Crystal, Symmetry, System, Theory, Volume [Å³ per atom]
FeCaOTe, P2₁/m, -1% isotropic strain within the (001) plane, r²SCAN, 20
ordered AlP₀.₅As₀.₅, P-3m1, -, PET-OMat-S (machine-learned potential), 17